Calculated properties

* Pb4S3Se (space group Fmm2): PBEsol calculated energy gap between occupied and unoccupied states 0.113 eV
* Ca2FeSbO6 (space group P21/c), Mn substituting for Fe, 1 in 4: PBEsol (remark: not the ground state; doubtful) calculated widest DOS gap near the Fermi level EF 0.314 eV